First-principles data

Task: estimate the DFT-r2SCAN result for VCdLa<sub>2</sub>O<sub>6</sub> (space group #14).
Answer: net spin moment 0.1 μB per atom

Q: What does rigid-ion Morse (force field) give for ilmenite-type ZnSnO3 (space group R-3)?
A: The energy difference ΔE with respect to the R32 phase is 23.16 meV per atom.

Q: What does GFN1-xTB (tight binding) give for rock-salt TiN ((001) plane strained biaxially by -1.5%)?
A: The strain energy E<sub>s</sub> is 4.784 meV per atom and the mean biaxial stress (tension positive) is -6.258 GPa.

Q: What does DFT (LDA) give for YB<sub>3</sub>O<sub>6</sub> (space group #72)?
A: The computed E<sub>g</sub>^dir is 5.017 eV.

Task: estimate the DFT-HSE06 result for cubic AlAs.
Answer: computed band gap 2.1 eV
As measured, AlAs (F-43m) has a band gap of 2.2 eV (0 K).

Task: estimate the WC result for V<sub>2</sub>TiWSi<sub>4</sub> (space group #25) ((100) plane strained biaxially by -0.75%).
Answer: density of states within about 0.2 eV of the Fermi energy 0.471 states/eV per atom

Task: estimate the GFN1-xTB (tight binding) result for ordered InP<sub>0.5</sub>As<sub>0.5</sub> (space group #115) ((001) plane strained biaxially by +3%, remaining dimensions unchanged) (remark: without LO-TO splitting).
Answer: highest phonon wavenumber at q = 0 (without LO–TO splitting) 294 cm^-1

Task: estimate the SevenNet-l3i5+D3(BJ) (machine-learned potential) result for Na<sub>2</sub>H<sub>2</sub>OS (space group #6) (remark: doubtful: it relaxed to a cell whose proportions differ from the given one's by over 8%).
Answer: formation enthalpy -1.0 eV atom⁻¹